Calculated properties

## COOH adsorbed on Ru(0001) precovered with 1.3 (EtCp) per nm², 1.59 nm² cell
rev-vdW-DF2 results
remark: this method missed its lab check on clean surfaces; the clean surface's cell may differ in width
ΔΔE_ads vs. clean surface (positive = weaker binding): -0.14 eV

## CH₂OH on Mo(110) with preadsorbed ethylbenzene (1.7 molecules/nm²), 1.75 nm² cell, PhEt: ethylbenzene
rev-vdW-DF2 results
remark: this method missed its lab check on clean surfaces; the search may have missed a lower arrangement of the layer; the clean surface's cell may differ in width
ΔΔE_ads vs. clean surface (positive = weaker binding): 0.14 eV